First-principles data

* Ni(iPr-amd)2 adsorbed on Ni/Si-terminated NiSi(010) (axes b < a < c), iPr-amd: N,N'-diisopropylacetamidinate: RPBE//rev-vdW-DF2 (remark: the same calculation in rev-vdW-DF2 missed its lab check; the surface itself rearranges; may include a sideways shift of the top layer, which this method favours) energy of formation from Ni(s), CH4(g), NH3(g) and H2(g) 17.76 eV
* InAlP2 in P-4m2, W on Al's site: HSE06 lowest stable net charge -1 e
* dissociation of adsorbed Al(CH2CHCH2)(CH3)2 into adsorbed Al(CH3)2 and CH2CHCH2 on the Al-terminated Ni2Al3(10-11) surface: r2SCAN+rVV10//rev-vdW-DF2 (remark: this method puts whole depositions too far uphill) ΔrE for separately adsorbed species -0.33 eV
* monoclinic hafnium oxide in P2_1/c, W in an interstitial position, net magnetization 1 μB (q = +5), 0 μB (q = +4): HISS (remark: the spin is unsure; an unsure charge correction; the host also self-traps holes; such values missed their lab check) photoluminescence linewidth at 0 K for recombination of a valence-band hole with the defect in charge state +4 0.50 eV
* amorphous InGaZnO4 with a surface OH density of 6.9 nm⁻², band of the O-H stretch of OH bonded to Ga and In (one mode per cell) at the reacting site before the step O-H* + ZnEt2 → O-ZnEt* + C2H6, 1.2 nm² surface cell: r2SCAN+rVV10 (remark: such values missed their lab check in r2SCAN+rVV10; one small patch, and a learned potential made the glass) harmonic frequency 3804 cm-1, 0→1 transition wavenumber (Morse oscillator estimate) 3618 cm-1, harmonic wavenumber with deuterium substituted for hydrogen 2770 cm-1
* Ru(tmm)(CO)3 adsorbed on Al-terminated RuAl(100) precovered with 22.3 Ru per nm², 1.61 nm² cell, tmm: trimethylenemethane: RPBE//rev-vdW-DF2 (remark: the same calculation in rev-vdW-DF2 missed its lab check on clean surfaces; an adsorbed state may be short-lived; it may split as it lands; the search may have missed a lower arrangement of the layer; it binds differently on the clean surface) adsorption energy difference from the bare surface (positive if weaker) -2.75 eV
* amorphous In-Ga oxide (In:Ga = 1:2), Ga atom (bonded to 4 O at 1.83 to 1.85 Å), defect-free, quenched sample 6: HSE06 on r2SCAN geometries (remark: such values missed their lab check; a learned potential made the glass) ⁷¹Ga C_Q 17.6 MHz
* β-Si3N4(0001) functionalized with 6.0 NH2 and 6.0 NH per square nanometer, reaction N-Zr(C5H5)(NH2)2* + NH3 → N-Zr(NH2)3* + CpH (co-reactant's ligand exchange; following N-H* + ZrCp(NMe2)3 → N-Zr(C5H5)(NMe2)2* + HNMe2 and then N-Zr(C5H5)(NMe2)2* + NH3 → N-Zr(C5H5)(NH2)(NMe2)* + HNMe2 and then N-Zr(C5H5)(NH2)(NMe2)* + NH3 → N-Zr(C5H5)(NH2)2* + HNMe2; the grafted Zr is bonded to one NH of the surface), cell area 1.50 nm²: HSE06-D3(BJ)//r2SCAN+rVV10 (remark: not checked against measurements) adsorption energy prior to reaction (negative values indicate binding) -0.67 eV, reaction energy from separated reactants to separated products 1.19 eV, energy of the separated products relative to the separated reactants for the best site identified 1.13 eV, reaction energy from isolated reactants to adsorbed products (before desorption) 0.84 eV, volatile by-product desorption energy 0.35 eV